Simulation summary

| compound | space group | case | theory | remark | result |
|---|---|---|---|---|---|
| NbSnS3Se | P3m1 | Pb substituting for Sn (next to 6 S), 1 in 6 | optB88-vdW | doubtful: it includes the strain energy of another functional's geometry | substitutional energy 1.1 eV |
| tetragonal CeTeCl | P4/nmm | - | TM | - | magnetic moment 0.3 μB/atom |
| orthorhombic NiCrP(001) surface | Pnma | 10.0 Å film | r2SCAN meta-GGA | not the ground state | magnetic moment 1.0 μB/atom |
| tetragonal Al2Zn2Ce(100) surface | I4/mmm | 6.2 Å film | r2SCAN meta-GGA | doubtful: the cell isn't fully relaxed | magnetic moment 0.4 μB/atom |
| tetragonal W2Ca3N6(101) surface | I4/mmm | 11.4 Å film | DFT-LDA | - | valence band maximum below the vacuum level 4.0 eV |
| monoclinic Cr2TiS6 | C2/m | - | rVV10 | - | formation energy per atom -0.9 eV per atom |
| monoclinic GaKSe2(001) surface | C2/c | 16.1 Å film | DFT (PBEsol) | - | E_surf 0.4 J/m² |
| trigonal MoWC(10-10) surface | P-3m1 | 5.3 Å film | r2SCAN meta-GGA | - | E_surf 3.1 J/m² |
| monoclinic Sn6Se5 | C2/m | - | PET-OMAD-S (machine-learned potential) | - | average volume per atom 26 A^3/atom |
| Zr5Ti3N8 | Cmm2 | Mo substituting for Zr (site 1 of 4), 1 in 10 | r2SCAN meta-GGA | - | D(E) averaged from about 0.4 eV below to about 0.4 eV above EF 0.365 states/eV per atom |
| tetragonal GaFeLa2C | P4/mmm | - | r2SCAN meta-GGA | - | single-crystal elastic constant C13 12.61 GPa; single-crystal elastic constant C33 126.2 GPa; single-crystal elastic constant C44 32.83 GPa; largest single-site spin moment (m_max) 2.024 Bohr magnetons; Hill-averaged Poisson ratio 0.242; polycrystalline longitudinal sound velocity 4.064 km s⁻¹ |
| monoclinic SnIn5Se6 | Cm | far pair | DFT (PBEsol) | doubtful: the average over energy may be far from the value at the Fermi level itself, and can even change the other way | D(E) averaged from about 0.4 eV below to about 0.4 eV above EF 0.192 states/eV per atom |
| monoclinic CuSc2Ge2(010) surface | C2/m | 4.0 Å film | rev-vdW-DF2 | - | D(E) averaged from about 0.2 eV below to about 0.2 eV above EF 0.664 states/eV per atom |
| CaIr2Sn2 | Cmme | - | HSE06 hybrid DFT | - | D(E) averaged from about 0.4 eV below to about 0.4 eV above EF 0.377 states/eV per atom |
| tetragonal Zr3Te2 | I4/mmm | Se_Te center, 1 in 10 | rVV10 | - | D(E) averaged from about 0.4 eV below to about 0.4 eV above EF 0.765 states/eV per atom |
| CoNi2AuN | P2/m | C substituting for N, 1 in 6 | r2SCAN meta-GGA | - | D(E) averaged from about 0.4 eV below to about 0.4 eV above EF 0.714 states/eV per atom; spin polarization near the Fermi level -47.14 %; cell spin magnetic moment 14.2 Bohr magnetons; largest single-site spin moment (m_max) 1.821 Bohr magnetons |
| monoclinic CuLaBaS3(010) surface | P21/m | 8.1 Å film | DFT (PBEsol) | - | electron affinity (EA) 2.7 eV |
| Si3Ge2Sn | I-4m2 | (100) surface, 4.0 Å film, hydrogen-capped | DFT (PBEsol) | - | valence band maximum below the vacuum level 4.6 eV |
| monoclinic PdNiCo6Fe | Cm | - | SCAN+rVV10 | - | D(E) averaged from about 0.4 eV below to about 0.4 eV above EF 0.777 states/eV per atom; spin polarization near the Fermi level -65.70 %; largest single-site spin moment (m_max) 2.991 Bohr magnetons |
| orthorhombic Co2FeB4 | Immm | - | HSE06 hybrid DFT | - | magnetic moment 0.5 μB/atom |
| HfZrVSe6 | R3 | - | r2SCAN+D3(BJ)+SOC | doubtful: the cells may be in different spin or electronic states, so their differences needn't come from the stated change | D(E) averaged from about 0.4 eV below to about 0.4 eV above EF 0.371 states/eV per atom; largest single-site spin moment (m_max) 1.474 Bohr magnetons; maximum absolute site-resolved orbital moment m_orb 0.047 Bohr magnetons; Zr2VSe6–Hf2VSe6 mixing energy (R-3 endmembers as reference) -4.504 meV per atom |
| TaMo7 | P4/mmm | neutral C interstitial, 32-atom cell | r2SCAN meta-GGA | - | D(E) averaged from about 0.4 eV below to about 0.4 eV above EF 0.549 states/eV per atom |
| tetragonal cadmium diarsenide | I4122 | Ta_Cd center, 1 in 8 | MS2 | doubtful: the moment doesn't fit the electron count, so bands are partly filled on this k-mesh | cell spin magnetic moment 1.148 Bohr magnetons; largest single-site spin moment (m_max) 0.701 Bohr magnetons |
| hexagonal AlCu3(0001) surface | P63/mmc | 8.4 Å film | WC | doubtful | D(E) averaged from about 0.2 eV below to about 0.2 eV above EF 0.394 states/eV per atom |
| tetragonal RuSrP | P4/nmm | - | DFT (PBEsol) | - | D(E) averaged from about 0.2 eV below to about 0.2 eV above EF 0.601 states/eV per atom; Hill shear modulus 33.22 GPa; aggregate Young's modulus Y (VRH) 79.72 GPa; single-crystal elastic constant C11 150.4 GPa; single-crystal elastic constant C12 48.57 GPa; single-crystal elastic constant C13 17.10 GPa |
| hexagonal SnCu2Zr | P63/mmc | Hf_Zr center, 1 in 8 | HSE06 hybrid DFT | - | D(E) averaged from about 0.4 eV below to about 0.4 eV above EF 0.195 states/eV per atom |
| Mg5VO6 | C2/m | - | DFT (PBEsol) | - | theoretical E_gap 0.7 eV |
| Zr6C5 | C2/m | neutral C vacancy (site 3 of 3), 33-atom cell | r2SCAN meta-GGA | - | D(E) averaged from about 0.4 eV below to about 0.4 eV above EF 0.302 states/eV per atom |
| hexagonal ordered Sc1.5Al0.5N | P63/mmc | - | DFT-LDA | - | D(E) averaged from about 0.4 eV below to about 0.4 eV above EF 0.395 states/eV per atom |
| CoNi4Cu3 | P3m1 | Ag substituting for Cu (next to 3 Co and 9 Cu), 8.33% Ag | DFT (PBEsol) | doubtful: differences from other cells or methods may come from unequal k-meshes, smearings or other settings | cell spin magnetic moment 15.11 Bohr magnetons |
| rhombohedral HgSbAs | R3m | - | TM | doubtful: it includes the strain energy of another functional's geometry | formation energy per atom 0.1 eV per atom |
| hexagonal Ga2Mo2C | P63/mmc | Zn_Mo center, 1 in 16 | WC | - | D(E) averaged from about 0.4 eV below to about 0.4 eV above EF 0.390 states/eV per atom |